Calculated properties

K2GdIrO6 (potassium gadolinium iridium oxide) (space group Fm-3m) was studied in r2SCAN, where its calculated Eg equals 0.00 eV.
Within HSE06, Li3HoBiSb (lithium holmium bismuth antimonide) (space group P3m1) (remark: 4f levels left out) is found to have a calculated Eg of 0.10 eV.
BiPdTeO6 (space group P-31c) was studied in HSE06, where its calculated Eg equals 1.70 eV.
K3PaV2Se6 (potassium protactinium vanadium selenide) (space group C2/m) was studied in HSE06, where its calculated Eg equals 2.25 eV.
Within HSE06, Li2ThSnS4 (lithium thorium tin sulfide) (space group P2/m) is found to have a calculated Eg of 1.55 eV.
Within r²SCAN+U, CaMg14CoO16 (calcium magnesium cobalt oxide) (space group P4/mmm) is found to have a calculated Eg of 3.56 eV.
Within HSE06, Ag3TeS3I (space group R3m) is found to have a calculated Eg of 1.87 eV.
Cs3Ce2AcTe6 (cesium cerium actinium telluride) (space group C2/m) was studied in HSE06, where its calculated Eg equals 2.33 eV.
Within HSE06, MgPdAu4 intermetallic (space group C2/m) is found to have a calculated Eg of 0.00 eV.
Within HSE06, CsLiTl2Br8 (cesium lithium thallium bromide) (space group R32) is found to have a calculated Eg of 2.76 eV.
Within r2SCAN, CeTcAsN (space group P4/nmm) is found to have a calculated Eg of 0.00 eV.
Within HSE06, GdTbAg2Se4 (gadolinium terbium silver selenide) (space group Cmm2) (remark: 4f levels left out) is found to have a calculated Eg of 1.82 eV.
Within r²SCAN+rVV10, C7H3NO4Zn (space group Pna21) is found to have a calculated Eg of 3.35 eV.
CaEu2MoO6 (space group P21/c) was studied in HSE06, where its calculated Eg equals 0.19 eV.
Within HSE06, Na2Al2Se3S (space group C2) is found to have a calculated Eg of 3.91 eV.
Within r2SCAN, Ca2InGa2 intermetallic (space group C2/m) is found to have a calculated Eg of 0.00 eV.